## CoCr2Te4 [C2/m], (110) surface, 11.2 Å film
DFT (PBEsol) results
calculated band gap: 0.00 eV

## HoPd2Si2 [I4/mmm]
hybrid DFT (HSE06) results
calculated band gap: 0.00 eV

## Mg3Gd2Ni2 [Cmmm]
hybrid DFT (HSE06) results
calculated band gap: 0.00 eV

## HfTiMoNi [F-43m], (1 1 0) surface plane, 4.4 Å film
HISS results
calculated band gap: 0.00 eV

## Co2Ni3 [C2/m]
hybrid DFT (HSE06) results
remark: doubtful: the cell isn't fully relaxed
calculated band gap: 0.00 eV

## Cs4H2FBr [Pmmm]
HSEsol results
calculated band gap: 3.60 eV

## Sc2Co2Si [Immm], (1 0 0) surface plane, 3.8 Å film
DFT (LDA) results
calculated band gap: 0.00 eV

## NbRhPtCu [I-4m2]
DFT (LDA) results
calculated band gap: 0.00 eV

## Cu2ZnTiS4 [Pmn21]
M05-2X results
calculated band gap: 4.92 eV

## CaMgGe [Pnma], (1 0 0) surface plane, 14.8 Å film
hybrid DFT (HSE06) results
calculated band gap: 0.45 eV

## BaNiAuP [P4/nmm]
hybrid DFT (HSE06) results
calculated band gap: 0.00 eV

## TiMnSe4 [C2/m]
hybrid DFT (HSE06) results
calculated band gap: 0.00 eV

## ScTiNi4AlGa [Imm2]
hybrid DFT (HSE06) results
calculated band gap: 0.00 eV

## Y2NO [R-3m]
hybrid DFT (HSE06) results
calculated band gap: 0.00 eV

## ordered CdSe0.5S0.5 [P3m1]
MS-B86bl results
calculated band gap: 1.10 eV

## BaIrGe [P213]
DFT (r2SCAN) results
calculated band gap: 0.00 eV